crystal & symmetry & functional & intraband plasma frequency [eV] & √⟨v_F²⟩ [×10⁵ m/s] & figure of merit ρ$_{0λ}$ [×10⁻¹⁶ Ω m²] & lowest plasma frequency ω$_p$ [eV] & highest plasma frequency ω$_p$ in any direction [eV] & best-axis ρλ [×10⁻¹⁶ Ω m²] \\
\hline
zirconium beryllium boride Zr$_3$Be$_2$B$_4$ & C2/m & DFT-r2SCAN & 4.85 & 5.87 & 12.8 & 4.54 & 5.02 & 11.9 \\